Q: What does r2SCAN+U give for V2AlSr3O9 (P-3m1)?
A: The hyperbolic spectral bandwidth Δ(ħω) is 0.00 eV and the average imaginary part of the interband relative permittivity (800–2500 nm) is 1.9.